The Ni(Sn) defect in cassiterite (SnO₂) (charge 0, atom: Sn with 6 O at 2.05 to 2.07 Å, 4.8 Å from the defect) was studied in HSE06 ΔSCF on r2SCAN geometries (remark: such values missed their lab check, which had only other elements), where its core-level Sn 3d binding-energy shift (relative to the perfect crystal) equals -0.03 eV.
Sn(In)–Zn(Ga) in monoclinic InGaZnO₄ (P2/m) (Ga and Zn ordered in rows, charge 0, on the In site with 6 O at 2.17 to 2.23 Å, atom: Sn with 6 O at 2.08 to 2.13 Å, part of the defect) was studied in HSE06 ΔSCF on r2SCAN geometries (remark: such values missed their lab check, which had only other elements), where its core-level Sn 3d binding-energy shift (relative to Sn on Ga's site at charge +1) equals -0.62 eV.
Within HSE06 ΔSCF on r2SCAN geometries, Sn(Ga)–V(Ga) in GaN (charge -2, atom: Sn with 4 N at 1.96 to 2.13 Å, part of the defect) (remark: such values missed their lab check, which had only other elements) is found to have a core-level Sn 3d binding-energy shift (relative to Sn on Ga's site at charge +1) of -1.42 eV.
Within r2SCAN ΔSCF, interstitial H next to interstitial H in α-SnO (P4/nmm) (charge +2, atom: Sn with 3 O at 2.11 to 2.22 Å, 2.5 Å from the defect) (remark: such values missed their lab check, which had only other elements) is found to have a core-level Sn 3d binding-energy shift (relative to the perfect crystal) of 0.44 eV, an initial-state part of the Sn 3d shift (relative to the perfect crystal) of 0.60 eV and a final-state (screening) part of the Sn 3d shift (relative to the perfect crystal) of -0.16 eV.
Sn on In's site next to interstitial F in bixbyite In2O3 (Ia-3) (charge 0, on the In site with 6 O at 2.18 Å, atom: Sn with 6 O at 2.01 to 2.11 Å, part of the defect) was studied in HSE06 ΔSCF on r2SCAN geometries (remark: such values missed their lab check, which had only other elements), where its core-level Sn 3d binding-energy shift (relative to Sn on In's site at charge +1) equals -0.45 eV.
Within PBEsol ΔSCF on HSE06 geometries, a Sn atom (bonded to 5 O at 1.97 to 2.12 Å; 1.3 Å into the rutile SnO2 from the interface) in a stack of amorphous SiO2 on rutile SnO2(101) (remark: atoms' shifts narrowly missed their lab check; one small model of the interface) is found to have a core-level Sn 3d binding-energy shift (relative to the mean line inside the rutile SnO2) of 0.77 eV, an initial-state part of the Sn 3d shift (relative to the mean line inside the rutile SnO2) of 0.77 eV and a final-state (screening) part of the Sn 3d shift (relative to the mean line inside the rutile SnO2) of 0.00 eV.
Se(Si)–Sn(Si) in Si (charge +2, atom: Sn with 3 Si at 2.53 Å and 1 Se at 2.74 Å, part of the defect) was studied in PBEsol ΔSCF on r2SCAN geometries (remark: such values missed their lab check, which had only other elements; one k-point can split like atoms by about 0.3 eV; less sure, as charge may have moved towards the hole), where its core-level Sn 3d binding-energy shift (relative to Sn on Si's site at charge 0) equals 1.18 eV.
Within r2SCAN ΔSCF, Cu(Zn)–Sn(Zn) in ZnO (charge +1, atom: Sn with 4 O at 1.95 to 2.04 Å, part of the defect) (remark: such values missed their lab check, which had only other elements; less sure, as charge may have moved towards the hole) is found to have a core-level Sn 3d binding-energy shift (relative to Sn on Zn's site at charge +2) of -0.77 eV and a final-state (screening) part of the Sn 3d shift (relative to Sn on Zn's site at charge +2) of -0.17 eV.